Compound; System; Functional; Remark; Mean anion–cation relative displacement [Å]; Effective anion charge averaged over the switching path [e]
zinc- and hafnium-codoped wurtzite AlN, with 8.33% and 8.33% of cation sites occupied, respectively; (0001) film, 0% biaxial strain, Al40Zn4Hf4N48 SQS cell, homogeneous polarization switching via the h-BN-like structure; r2SCAN+rVV10; -; 1.144; -2.97
oxygen-deficient ferroelectric o-phase ZrO2 (Pca2_1), uncompensated, O-site vacancy fraction 1.56%; (001) film at -2% biaxial strain (Zr32O63 cell), homogeneous polar-to-reversed-polar path via tetragonal symmetry; r2SCAN+rVV10; -; 0.625; -2.04
polar orthorhombic (Pca21) Hf0.5Zr0.5O2 with Y on 6.25% of the cation sites and W on 3.12% of the cation sites; stress-free, single Zr15Hf14Y2WO64 special quasirandom structure, collective polarization reversal through the nonpolar tetragonal intermediate; r2SCAN+rVV10; -; 0.567; -1.96
polar orthorhombic (Pca21) HfO2 with Er on 6.25% of the cation sites and compensating vacancies on 1.56% of the O sites; (001) film at 0% biaxial strain, one quasi-random Hf30Er2O63 cell, uniform polarization reversal through the tetragonal structure; r2SCAN+rVV10; the tetragonal structure is no minimum here, so the path may pass by others; 0.538; -1.95